Compound  Symmetry  System  Theory  Remark  Result
orthorhombic In3Ga5P8  #42  -  r2SCAN  -  a-axis length 7.934 angstrom; lattice parameter b 7.937 angstrom; cell parameter along the c axis 22.52 angstrom
tetragonal Ta2Se  #129  two-dimensional crystal, layer count 1  rVV10  -  D(E) averaged from about 0.2 eV below to about 0.2 eV above EF 0.764 states/eV per atom
SrCa2Zn2  -  film with its surfaces parallel to the (100) planes, thickness t ≈ 9 Å (ordered-cell indices), Ba substitution at the outermost Ca sites  r2SCAN  doubtful  D(E) averaged from about 0.2 eV below to about 0.2 eV above EF 0.862 states/eV per atom
Zn2InAl2  -  film with its surfaces parallel to the (100) planes, thickness t ≈ 10 Å (ordered-cell indices), Tl substitution at the outermost In sites  PBEsol  -  avg. NN distance rNN 2.618 angstrom; vertical distance between the top and bottom atoms 8.175 angstrom; distance from a substituent to the closest unsubstituted atom of the slab 3.171 angstrom
tetragonal ScTiCu4InGa  #123  -  r2SCAN  doubtful: it includes the strain energy of another functional's geometry  formation energy referenced to the P4/mmm phases of ScTiCu4In2 and ScTiCu4Ga2 28.66 meV per atom
monoclinic Ga5AlP4As2(010) surface  #8  17.5 Å thin film  HISS+SOC  doubtful: it includes the strain energy of another functional's geometry  γ_surf 0.83 J/m^2
trigonal ZrTa5Al2C4  #164  -  PBEsol  -  D(E) averaged from about 0.4 eV below to about 0.4 eV above EF 0.256 states/eV per atom
orthorhombic Ga2GeO5  #58  chromium-for-germanium substitution (Cr_Ge), 1/4 substitution  PBEsol  -  calculated E_LUMO − E_HOMO 1.020 eV
monoclinic BeP2  #15  lithium-for-phosphorus substitution (Li_P) (site 4 of 5), 1/32 substitution  LDA  doubtful: it includes the strain energy of another functional's geometry  substitution energy 1.90 eV
La2ScGe2  P4/mbm  (100) surface, 7.5 Å film  HISS+SOC  doubtful: it includes the strain energy of another functional's geometry  γ_surf 1.35 J/m^2
tetragonal TaRu2RhAl2  #99  neutral rhodium-on-aluminum antisite defect (Rh_Al) (next to 5 Al, 4 Rh, 4 Ru and 1 Ta), 48-atom cell, μi = μi(pure element)  PET-OMat-S (machine-learned potential)  -  E_form 1.94 eV
cubic BaNiSb(110) surface  #198  9.7 Å thin film  HSEsol  -  electron work function 2.50 eV
rhombohedral Y4Ru2Ag(0001) surface  #166  7.7 Å thin film  HSE06  -  electron work function 2.68 eV
trigonal Ti6Pb2O(10-10) surface  #164  20.6 Å thin film  PBEsol  -  calculated energy band gap 0.00 eV
hexagonal TiNbGe(10-10) surface  #189  17.8 Å thin film  HSE06  -  electron work function 4.15 eV
CsKSiH6  F-43m  Sb substituting for Si, 1 in 8  PBEsol  -  substitution energy 3.08 eV